rubidium thallium copper oxide RbTlCu2O2 (P-4m2), temperature: 300 | derived from AMSET without the carriers' screening of phonons (r2SCAN's bands fitted to HSE06's, with spin-orbit coupling), and from the phonons' Boltzmann equation (r2SCAN+U) | peak p-type ZT at room temperature with the calculated lattice thermal conductivity 0.10
ordered Mg0.25Cd0.75Sb2 (C222), temperature: 300 | derived from AMSET without the carriers' screening of phonons (r2SCAN's bands fitted to HSE06's, with spin-orbit coupling), and from the phonons' Boltzmann equation (r2SCAN+rVV10) | peak p-type ZT at room temperature with the calculated lattice thermal conductivity 0.32
silver magnesium tin selenide Ag2MgSnSe4 (Pc), temperature: 300, bands: hse06, carriers: holes, doping: 19 | derived from AMSET without the carriers' screening of phonons (r2SCAN's bands fitted to HSE06's, with spin-orbit coupling), and from the phonons' Boltzmann equation (r2SCAN) | peak p-type ZT at room temperature with the calculated lattice thermal conductivity 0.22
silver cadmium tin telluride Ag2CdSnTe4 (I-4), temperature: 300 | derived from AMSET without the carriers' screening of phonons (r2SCAN's bands fitted to HSE06's, with spin-orbit coupling), and from the phonons' Boltzmann equation (r2SCAN) | peak p-type ZT at room temperature with the calculated lattice thermal conductivity 0.20